DFT results

Mg5ZnO6 (P-3m1, No. 164), In(Zn) defect, 1 out of 4 by r2SCAN+D3(BJ)-ATM (remark: doubtful) → total spin moment ms of the cell 0.125 Bohr magnetons, maximum atom-resolved spin moment 0.019 Bohr magnetons
LiSrBO3 (P21/c, No. 14), Si(B) defect, 1 out of 4 by vdW-DF-cx → total spin moment ms of the cell 1 Bohr magnetons, maximum atom-resolved spin moment 0.505 Bohr magnetons
M-fergusonite lutetium niobate, P(O) defect (4-fold site), 6.25% P doping by DFT-r2SCAN → total spin moment ms of the cell 1 Bohr magnetons, maximum atom-resolved spin moment 0.454 Bohr magnetons
In2SeS (P63mc), Sn substituting for In (site 1 of 4), 1 in 24 by rVV10 (remark: doubtful) → total spin moment ms of the cell 0.257 Bohr magnetons, maximum atom-resolved spin moment 0.036 Bohr magnetons
1T-tin disulfide, N(S) defect, 1 out of 18 by HSE06@PBE (remark: doubtful: a single step from semilocal orbitals may not be sound here) → total spin moment ms of the cell 1 Bohr magnetons, maximum atom-resolved spin moment 0.256 Bohr magnetons
monocalcium aluminate (CaAl2O4) (P21/m, No. 11), Ag(Ca) defect, 1 out of 4 by DFT-PBEsol → total spin moment ms of the cell 1 Bohr magnetons, maximum atom-resolved spin moment 0.410 Bohr magnetons
Ba2Se3S (P1, No. 1), N(S) defect, 16.7% N doping by DFT-r2SCAN → total spin moment ms of the cell 1 Bohr magnetons, maximum atom-resolved spin moment 0.573 Bohr magnetons
beta-gallium(III) selenide, Ca(Ga) defect (site 2 of 2), 1 out of 20 by DFT-PBEsol → total spin moment ms of the cell 1 Bohr magnetons, maximum atom-resolved spin moment 0.255 Bohr magnetons
scandium vanadate (ScVO4) (P2/c, No. 13), neutral v(V) defect, supercell size: 48 atoms by mBEEF → total spin moment ms of the cell 5 Bohr magnetons, maximum atom-resolved spin moment 1.174 Bohr magnetons
NaCl-type cadmium sulfide, Cr(Cd) defect, 1 out of 27 by DFT-PBEsol (remark: doubtful: the moment doesn't fit the electron count, so bands are partly filled on this k-mesh) → total spin moment ms of the cell 3.071 Bohr magnetons, maximum atom-resolved spin moment 2.885 Bohr magnetons
Ga3AlP3As (Pmm2, No. 25), neutral V(As) defect, supercell size: 32 atoms by DFT-HSE06 (remark: doubtful: the k-mesh, or the interpolation on it, may be too coarse) → total spin moment ms of the cell 0.500 Bohr magnetons, maximum atom-resolved spin moment 0.068 Bohr magnetons
MgZn6O7 (R3m, No. 160), neutral V(Zn) defect (site 3 of 6), supercell size: 42 atoms by PBE0 → total spin moment ms of the cell 2 Bohr magnetons, maximum atom-resolved spin moment 0.595 Bohr magnetons
Mg2VNi9 (P4/mmm, No. 123), Ta(V) defect, 1 out of 4 by DFT-PBEsol → total spin moment ms of the cell 7.738 Bohr magnetons, maximum atom-resolved spin moment 0.430 Bohr magnetons
NaLiSeO4 (I-4), N substituting for O, 6.25% N by r2SCAN+rVV10 → total spin moment ms of the cell 1 Bohr magnetons, maximum atom-resolved spin moment 0.584 Bohr magnetons
K2MoO3S (P-1), F substituting for S, 1 in 4 by r2SCAN+D3(BJ) → total spin moment ms of the cell 1 Bohr magnetons, maximum atom-resolved spin moment 0.368 Bohr magnetons
Fr3MnO4 (Imm2, No. 44), N(O) defect (6-fold site), 1 out of 16 by N12 → total spin moment ms of the cell 7 Bohr magnetons, maximum atom-resolved spin moment 1.507 Bohr magnetons
tetragonal silver indium sulfide, Rh(Ag) defect, 12.5% Rh doping by SCAN+rVV10 → total spin moment ms of the cell 2.074 Bohr magnetons, maximum atom-resolved spin moment 1.394 Bohr magnetons
Hf2ZrTiSe8 (C2/m, No. 12), vanadium atom occupying a Hf lattice site, 1 out of 8 by r2SCAN+rVV10 (remark: doubtful: the moment doesn't fit the electron count, so bands are partly filled on this k-mesh) → total spin moment ms of the cell 1.75 Bohr magnetons, maximum atom-resolved spin moment 1.718 Bohr magnetons
VInSbF6 (P3), neutral F vacancy (2-fold site), 27-atom cell by vdW-DF → total spin moment ms of the cell 8 Bohr magnetons, maximum atom-resolved spin moment 2.615 Bohr magnetons
Pb4SnSe4Te (Cm, No. 8), neutral Se(Pb) defect (site 3 of 4), supercell size: 30 atoms by DFT-PBEsol (remark: doubtful) → total spin moment ms of the cell 0.212 Bohr magnetons, maximum atom-resolved spin moment 0.044 Bohr magnetons
Ga2Al3N5 (I4/mmm, No. 139), Zn(Al) defect (site 1 of 2), 1 out of 15 by DFT-HSE06 (remark: doubtful) → total spin moment ms of the cell 0.500 Bohr magnetons, maximum atom-resolved spin moment 0.075 Bohr magnetons
MgInF5 (C2/c, No. 15), neutral V(F) defect (site 1 of 3), supercell size: 28 atoms by DFT-PBEsol → total spin moment ms of the cell 0.982 Bohr magnetons
Li2In2SiS6 (Cc), neutral Li-on-Si antisite, 44-atom cell by DFT-PBEsol → total spin moment ms of the cell 1 Bohr magnetons, maximum atom-resolved spin moment 0.173 Bohr magnetons
Suzuki-type Li6FeCl8, Br(Cl) defect (6-fold site), 6.25% Br doping by DFT-HSE06 → total spin moment ms of the cell 8 Bohr magnetons, maximum atom-resolved spin moment 3.650 Bohr magnetons
Zn6SSe2Te3 (P3m1), neutral Zn vacancy (site 1 of 6), 36-atom cell by MS1 (remark: doubtful) → total spin moment ms of the cell 0.268 Bohr magnetons, maximum atom-resolved spin moment 0.030 Bohr magnetons
gadolinium tantalate (GdTaO4) (P2/c, No. 13), Si(O) defect (4-fold site), 1 out of 16 by DFT-r2SCAN → total spin moment ms of the cell 28 Bohr magnetons, maximum atom-resolved spin moment 6.753 Bohr magnetons
HP-bismuth oxide, Pd(Bi) defect (5-fold site), 12.5% Pd doping by MS1 → total spin moment ms of the cell 1 Bohr magnetons, maximum atom-resolved spin moment 0.539 Bohr magnetons
Zr3GeO8 (I-42m, No. 121), Mo(Ge) defect, 1 out of 4 by DFT (LDA) (remark: doubtful: the run may have ended in a false, metastable or unconverged electronic or spin state) → total spin moment ms of the cell 0.000 Bohr magnetons, maximum atom-resolved spin moment 0.000 Bohr magnetons
Al5As2Sb3 (R3m, No. 160), neutral V(Al) defect (site 5 of 5), supercell size: 40 atoms by AM05 (remark: doubtful) → total spin moment ms of the cell 0.982 Bohr magnetons
Lu2AlNbO7 (Cm, No. 8), neutral Nb(i) defect, supercell size: 33 atoms by DFT-PBEsol → total spin moment ms of the cell 1 Bohr magnetons, maximum atom-resolved spin moment 0.187 Bohr magnetons
La2PdO2 (I4/mmm), Gd substituting for La, 1 in 10 by DFT-HSE06 (remark: doubtful) → total spin moment ms of the cell 7.5 Bohr magnetons, maximum atom-resolved spin moment 6.948 Bohr magnetons
LaBrI2 (P21/m, No. 11), neutral Li(i) defect, supercell size: 32 atoms by DFT-r2SCAN (remark: doubtful: the moment doesn't fit the electron count, so bands are partly filled on this k-mesh) → total spin moment ms of the cell 0.780 Bohr magnetons, maximum atom-resolved spin moment 0.111 Bohr magnetons